Simulation summary

With DFT (r2SCAN), we obtain for the (001) surface of TaMoSi (tantalum molybdenum silicide) (space group Pnma) (film thickness 8.0 Å) an electronic density of states near the Fermi level (within about 0.2 eV) of 0.643 states/eV per atom.

With rev-vdW-DF2, we obtain for CaTi2O4 (calcium titanium oxide) (space group Cmcm) an electronic density of states near the Fermi level (within about 0.4 eV) of 0.427 states/eV per atom.

Calculations on the (11-20) surface of intermetallic YPd2ZnGa2 (space group P-3m1) (film thickness 4.3 Å) with DFT (r2SCAN) (remark: doubtful) yield an electronic density of states near the Fermi level (within about 0.2 eV) of 0.487 states/eV per atom.

With DFT (r2SCAN), we obtain for the (110) surface of intermetallic Hf2FeCu (space group Fm-3m) (film thickness 8.9 Å) an electronic density of states near the Fermi level (within about 0.2 eV) of 0.739 states/eV per atom, a spin polarization around the Fermi energy of -16.09 % and a max. atomic spin moment ms of 1.777 Bohr magnetons.

With r²SCAN+SOC, we obtain for a neutral calcium monovacancy (V_Ca) in intermetallic CaCuBi (space group P31m) (relative to the pure elements, supercell of 27 atoms) (remark: doubtful: it includes the strain energy of another functional's geometry) an energy of formation of 2.18 eV.

Calculations on the (110) surface of Pt2Ni3 (space group I4/mmm) (5.7 Å film) with hybrid DFT (HSE06) (remark: doubtful: it includes the strain energy of another functional's geometry) yield a γ_surf of 1.76 J m⁻².

With DFT (r2SCAN), we obtain for a neutral Te interstitial in MgCd5S4Te2 (space group Cm) (36-atom cell) a max. displacement of host atoms of 1.296 Å.

With PET-OMAD-S (machine-learned potential), we obtain for the (11-20) surface of ordered AlP0.5As0.5 (space group R-3m) (film thickness 7.2 Å) a γ_surf of 0.87 J m⁻².

With DFT (PBEsol), we obtain for CsBaTeF (space group P4/nmm) an isotropic shear modulus μ (Hill approximation) of 12.12 GPa, a Hill-averaged Young's modulus of 31.53 GPa, a c11 of 38.62 GPa, a c12 of 17.93 GPa, a c13 of 19.72 GPa and a c33 of 46.88 GPa.

With SevenNet-l3i5 (machine-learned potential), we obtain for a neutral hafnium monovacancy (V_Hf) (site 2 of 2) in intermetallic Hf3FePt12 (space group P4/mmm) (relative to the pure elements, supercell of 32 atoms) an energy of formation of 5.09 eV.

With DFT (PBEsol), we obtain for a neutral tungsten monovacancy (V_W) (site 2 of 3) in Ta2NbW3C6 (tantalum niobium tungsten carbide) (space group Cm) (relative to the pure elements, supercell of 24 atoms) an energy of formation of 5.34 eV.

Calculations on neutral hydrogen in an interstitial position (H_i) in Ba2ScPbO6 (barium scandium lead oxide) (space group Fm-3m) (relative to the pure elements, supercell of 40 atoms) with PET-OMAD-S (machine-learned potential) yield an energy of formation of -2.26 eV.

With DFT (LDA), we obtain for a neutral iodine monovacancy (V_I) (site 1 of 3) in a sheet of mercuric iodide (Hg-rich limit, 24-atom supercell) (remark: doubtful: it includes the strain energy of another functional's geometry) an energy of formation of 1.56 eV.

Calculations on the (11-20) surface of Cs3K2AuAs2 (space group R-3m) (6.0 Å film) with N12 yield a calculated band gap Eg of 0.00 eV.

With hybrid DFT (HSE06), we obtain for Sc substituting for Zr (site 1 of 2) in MgZr6Sn (space group P-6m2) (1 in 18) an electronic density of states near the Fermi level (within about 0.4 eV) of 0.656 states/eV per atom.

Calculations on the (100) surface of NaLiSeO4 (space group I-4) (film thickness 13.2 Å) with DFT (r2SCAN) yield an E_vac − E_CBM of 3.29 eV.

With DFT (r2SCAN), we obtain for Ti7As2S2 (space group Imm2) a cell length a of 3.357 Å, a b of 12.97 Å and a unit cell dimension c of 7.733 Å.

Calculations on a neutral silver monovacancy (V_Ag) in AgGaBr2I2 (space group P1) (cell size N_atoms = 30) with DFT (PBEsol) (remark: doubtful) yield a M_tot per cell of 0.195 Bohr magnetons and a max. atomic spin moment ms of 0.017 Bohr magnetons.

Calculations on tantalum at the cadmium position (Ta_Cd) in cadmium oxide (space group Fm-3m) (1 out of 16) with HISS yield an electronic density of states near the Fermi level (within about 0.4 eV) of 0.072 states/eV per atom.

Calculations on the (11-20) surface of intermetallic Co4NiCu (space group P3m1) (film thickness 4.9 Å) with MACE-MPA-0 (machine-learned potential) yield a γ_surf of 2.33 J m⁻².

With DFT (PBEsol), we obtain for a neutral zirconium monovacancy (V_Zr) (17-fold site) in Zr5Sb3S (space group P-31m) (relative to the pure elements, supercell of 54 atoms) an energy of formation of 1.74 eV.

Calculations on intermetallic Y2CoZn (space group P4/mmm) with BLYP (remark: doubtful: it includes the strain energy of another functional's geometry) yield a ΔEf of -0.29 eV/atom.

With hybrid DFT (HSE06), we obtain for Se substituting for Bi in rhombohedral BiAlO3 (space group R3c) (1 in 8) a calculated largest eigenvalue gap in the neighborhood of the Fermi level of 2.583 eV, a calculated highest occupied to lowest unoccupied eigenvalue gap of 0.608 eV, a M_tot per cell of 1 Bohr magnetons and a max. atomic spin moment ms of 0.437 Bohr magnetons.

With revTPSS, we obtain for ordered Zn0.5Hg0.5Ba2CuO4 (space group I4/mmm) an electronic density of states near the Fermi level (within about 0.4 eV) of 0.098 states/eV per atom.

With DFT (PBEsol), we obtain for the (110) surface of intermetallic Y2ScCu3 (space group P4/mmm) (film thickness 9.5 Å) a WF of 3.33 eV.

With DFT (LDA), we obtain for ordered CaSn0.5Si0.5O3 (space group C2/m) (remark: doubtful: it includes the strain energy of another functional's geometry) a ΔEf of -2.92 eV/atom.

Calculations on a neutral sulfur-on-mercury antisite (S_Hg) (site 2 of 2) in Hg2SiS4 (space group I-4) (cell size N_atoms = 35) with hybrid DFT (HSE06) yield a calculated largest eigenvalue gap in the neighborhood of the Fermi level of 2.059 eV and a calculated highest occupied to lowest unoccupied eigenvalue gap of 2.059 eV.

Calculations on intermetallic Fe5Pd (space group P2/m) with r²SCAN+rVV10 yield a mean atomic volume of 12.4 A^3/atom.

Calculations on Sr2Au3Ga4Bi (space group P-4m2) with DFT (r2SCAN) yield an electronic density of states near the Fermi level (within about 0.4 eV) of 0.357 states/eV per atom.

With hybrid DFT (HSE06), we obtain for a neutral Sb vacancy in HfZrSbAs (space group P63mc) (32-atom cell, from the pure elements) (remark: doubtful: it includes the strain energy of another functional's geometry) an energy of formation of 3.92 eV.

Calculations on a neutral phosphorus-on-arsenic antisite (P_As) in ordered CsSrP0.5As0.5 (space group P4mm) (cell size N_atoms = 24) with hybrid DFT (HSE06) yield a calculated largest eigenvalue gap in the neighborhood of the Fermi level of 1.739 eV and a calculated highest occupied to lowest unoccupied eigenvalue gap of 1.739 eV.

With r²SCAN+D3(BJ), we obtain for a neutral chlorine monovacancy (V_Cl) (2-fold site) in osmium tetrachloride (space group Cmmm) (Os-rich limit, 30-atom supercell) an energy of formation of 2.30 eV.